Compound, Case, Method, Remark, Quadrupole coupling C_Q of ¹⁷O [MHz]
low-density non-crystalline InGaZnO4 (mass density 5.24 g/cm³), "O atom (bonded to 1 In, 1 Ga and 2 Zn; 3.01 Å from the defect) at an O vacancy holding one H (charge +1; as H on metal; the missing O was bonded to 1 Ga and 2 Zn; nearest metals Ga at 1.9 Å, Zn at 2.1 Å, Zn at 2.2 Å, Zn at 3.0 Å and Ga at 3.0 Å)", HSE06 on r2SCAN geometries, such values missed their lab check; a learned potential made the glass; includes a lasting rearrangement of the glass, -1.81